First-principles data

HSE06 on r2SCAN geometries predicts that an O atom (bonded to 2 In and 1 Ga; 2.49 Å from the defect) at interstitial H (charge -1; as a hydroxyl; nearest metals Zn at 2.1 Å, Ga at 2.3 Å, Ga at 2.5 Å, In at 2.9 Å and In at 3.2 Å) in amorphous InGaZnO4 generated with a cooling rate of 270 K/ps (remark: such values missed their lab check; a learned potential made the glass; metals trap two of the electrons, and in HSE06 such forms are almost never as stable as charge +1; includes a lasting rearrangement of the glass) has an electric quadrupole coupling constant C_Q of the O-17 nucleus of 5.26 MHz.